DFT results

formula  symmetry  system  functional  remark  result  measured
In₄Bi₃Sb  P4̄3m  -  revTPSS  -  calculated energy band gap 0.0 eV  -
TaSe₂  R3̄m  +3% biaxial strain in the (0001) plane, other dimensions held  HISS  -  density of states within about 0.2 eV of the Fermi energy 0.523 states/eV per atom; average Fermi velocity 5.477 10⁵ m/s  -
Cd₆Te₄SSe  Cm  -  HSE06  -  max. Γ phonon freq. (computed cell) 254.2 cm⁻¹; ΔE_mix vs. P31m Cd₆S₅Se and P31m Cd₆Te₅Se 7.012 meV per atom  -
Rb₃TaSe₂Po₂  Fmm2  -  WC  -  average electron effective mass 0.90 m₀  -
Ba₃Mg₃Sb₂AsH₃  R3  -  TM  -  calculated energy band gap 1.6 eV  -
HfTiMnRh  P4mm  -  PBEsol  -  bulk elastic modulus 199 GPa  -
MoNi₂  Fd3̄m  -  PBEsol  doubtful: two programs disagree under PBEsol  free-carrier plasma energy averaged over all directions 2.317 eV; orientationally averaged ρλ figure of merit 12.91 10⁻¹⁶ Ω m²  -
3R-MoSe₂  -  +2.4% biaxial strain in the (0001) plane  r2SCAN+D3(BJ)  -  unit-cell parameter a 3.385 angstrom; lattice parameter c 19.17 angstrom; crystallographic density D_x 6.649 g/cm^3; mean nearest-neighbor separation 2.544 angstrom; smallest first-neighbour distance of molybdenum 2.544 angstrom; maximum first-shell bond length around molybdenum 2.545 angstrom  unstrained MoSe2 (3R, R3m): a = 3.296 Å; unstrained MoSe2 (P63/mmc): density 6.9 g/cm³
Co₂NiAl  P4/mmm  at 3 GPa  revTPSS  -  average volume per atom 11 Å³/atom  -
MnAlH₆  R3̄  -  r2SCAN  doubtful: it relaxed to a cell whose proportions differ from the given one's by over 8%  magnetic moment per atom 0.5 μB per atom  -
Ag2GaBSeS3  P1  -  r2SCAN  -  average electron effective mass 0.20 m₀  -
Lu₂PtPd  Fm3̄m  -  OFR2  -  enthalpy of formation -1.1 eV atom⁻¹  -